DFT results

At the a mean-field microkinetic model on rev-vdW-DF2 (worse than guessing on published processes) level, a TiCl₄/purge/AlCl₃/purge/H₂/purge thermal ALD cycle for TiAl on γ-TiAl(110) (Al-terminated) (doses: 10 Pa for 2 s then 100 Pa for 10 s then 100 Pa for 10 s, with 5 s purges) (remark: this model missed its lab check; saturation is unsure, as dense layers rebuild the surface; no growth of TiAl, with solid TiCl2 favoured; that may be false, as this functional puts deposition too far uphill; not yet steady) shows a net growth per cycle (GPC) of Al at 100 °C of 0.00 atoms/nm² and a net growth per cycle (GPC) of Ti at 100 °C of -0.0093 atoms/nm².
At the a mean-field microkinetic model on optB88-vdW//rev-vdW-DF2 (worse than guessing on published processes) level, thermal ALD of RhAl on Al/Rh-terminated RhAl(110) from Rh(CH2CHCH2)3, then AlH(CH3)2 (doses: 10 Pa for 2 s then 100 Pa for 10 s, with 5 s purges) (remark: this model missed its lab check; the model has no sink for the precursor's carbon, so any that stays limits growth; no growth of RhAl, with solid C favoured; that may be false, as this functional puts deposition too far uphill) shows a net growth per cycle (GPC) of Al at 100 °C of 0.00 atoms/nm² and a net growth per cycle (GPC) of Rh at 100 °C of 0.00 atoms/nm².
According to a mean-field microkinetic model on rev-vdW-DF2 (worse than guessing on published processes), thermal ALD of CoAl on Al/Co-terminated CoAl(110) from CoCp(CO)2, then Al(N(CH3)2)3, then H2 (doses: 10 Pa for 2 s then 100 Pa for 10 s then 100 Pa for 10 s, with 5 s purges) (remark: this model missed its lab check; the model has no sink for the precursor's carbon, so any that stays limits growth; no growth of CoAl, with solid Al2O3 favoured; that may be false, as this functional puts deposition too far uphill; not yet steady) has a net growth per cycle (GPC) of Al at 100 °C of 0.010 atoms/nm² and a net growth per cycle (GPC) of Co at 100 °C of 0.010 atoms/nm².
According to a mean-field microkinetic model on rev-vdW-DF2 (worse than guessing on published processes), thermal ALD of RuAl on Al-terminated RuAl(100) from Ru(Me-amd)2(CO)2, then Al(CH3)3 (doses: 10 Pa for 2 s then 100 Pa for 10 s, with 5 s purges, Me-amd: N,N'-dimethylacetamidinate) (remark: this model missed its lab check; depends on steps whose barriers are unknown; growth from the precursor alone may be false; the precursor already loosens a ligand as it lands; the model has no sink for the precursor's carbon, so any that stays limits growth; unlimited, CVD-like growth from an endless supply of gas, off the film's composition, with solid AlN favoured; the co-reactant alone keeps depositing its own metal) has a net growth per cycle (GPC) of Al at 400 °C of 3.9 atoms/nm² and a net growth per cycle (GPC) of Ru at 400 °C of 0.50 atoms/nm².
At the a mean-field microkinetic model on RPBE//rev-vdW-DF2 (worse than guessing on published processes) level, thermal ALD of CuAl2 on Al-terminated θ-CuAl2(001) from Cu(acac)2, then Al(CH3)3 (doses: 10 Pa for 2 s then 100 Pa for 10 s, with 5 s purges, acac: acetylacetonate) (remark: this model missed its lab check; the precursor already loosens a ligand as it lands; the model has no sink for the precursor's carbon, so any that stays limits growth; saturation is unsure, as dense layers rebuild the surface; no growth of CuAl2, with solid Al2O3 favoured; that may be false, as this functional puts deposition too far uphill) shows a net growth per cycle (GPC) of Al at 100 °C of 0.00 atoms/nm², a net growth per cycle (GPC) of Cu at 100 °C of 0.00 atoms/nm², a net growth per cycle (GPC) of Al at 200 °C of 0.00 atoms/nm² and a net growth per cycle (GPC) of Cu at 200 °C of 0.00 atoms/nm².